GGA-PBEsol predicts that potassium cyanide (No. 160) (at 20 GPa) has a mean electron mass of 0.62 electron masses.